formula, space group, system, theory, remark, calculated E_gap at the surface [eV]
HoCuS2, Pnma, "(001) surface, ending in Cu over half a plane of S and 2 Ho", r²SCAN, 4f levels left out, 1.88
Cs2HgI4, P21/m, "(001) surface, ending in Cs over I", r2SCAN+rVV10, -, 2.11
tetragonal BiSr4PO (100), I4mm, terminated by BiSr4PO over BiSr4PO, r2SCAN+rVV10, -, 0.00
orthorhombic MnGeO4 (010), Cmmm, terminated by O over MnGeO2, r2SCAN+U, -, 0.45
monoclinic AuYCaTe3 (100), P21/m, terminated by Te over Au, r2SCAN+rVV10, -, 0.43
Ruddlesden-Popper Zn2K3F7 (101), -, "terminated by half a plane of F over ZnF, F and K", r²SCAN, -, 4.73
lanthanum orthoferrite (LaFeO3), -, "(001)-oriented surface, terminated by 2 O over O", r2SCAN+U, -, 2.54
monoclinic ZnMoO4 (zinc molybdate), P2/c, "(111)-oriented surface, terminated by O over O", r²SCAN, -, 2.53
rhombohedral Ga2SrSb2O7 (0001), R32, terminated by half a plane of O over Sb, r²SCAN, -, 2.93
monoclinic FeMnBaF7 (010), P21/c, terminated by F over F, r2SCAN+U, -, 1.57
monoclinic RhSr2F7 (102), P21/c, terminated by F over 4 F and SrRh, r²SCAN, -, 2.13
rhombohedral Cr2(CN2)3 (chromium carbodiimide), R-3c, "(01-12)-oriented surface, terminated by N over C", r²SCAN, -, 1.14
monoclinic TiCaF5 (001), C2/c, terminated by half a plane of CaF over F, r2SCAN+U, -, 1.47
CuC2S2O6F6, P-1, "(111) surface, ending in CS over OF", r2SCAN+rVV10, -, 1.21
ZnBeS2, Pna21, "(100) surface, ending in ZnBeS2 over ZnBeS2", r²SCAN, -, 3.78
hexagonal GaCoDy3Se7 (10-10), P63, "terminated by half a plane of Co over Se, Se, Se, Dy, Dy, Se, GaSe, Dy, Se, Se, Se, Se, Dy, GaSe, Se, Dy, Dy, Se, Se, Se and 2 Co", r²SCAN, 4f levels left out, 0.66